DFT results

| crystal | symmetry | method | Debye temperature (elastic) [K] |
|---|---|---|---|
| cubic Co7Pt | Fm-3m | DFT (PBEsol) | 468.3 |